With HSE06, we obtain for a magnesium dopant on an indium site (MgIn) (next to 9 In) in CoIn$_{8}$ in P31m (site fraction 1/24) a ΔE$_{sub}$ of 0.1 eV. With HSE12s, we obtain for a neutral H interstitial in Ca2Pd3Bi in R-3m (24-atom cell) an electronic DOS in a window of about ±0.4 eV centered on the Fermi energy of 0.350 states/eV per atom. With r2SCAN, we obtain for the (10-10) face of Sr$_{2}$AsCl in R-3m (7.7 Å thick film) a mean nearest-neighbor separation of 2.952 angstrom, a film thickness (nucleus to nucleus) of 9.630 angstrom and a minimum nearest-neighbour distance of 2.848 angstrom. With vdW-DF3-opt2, we obtain for Y4CS3 in I4/mmm (remark: doubtful: it includes the strain energy of another functional's geometry) an enthalpy of formation of -1.8 eV atom⁻¹.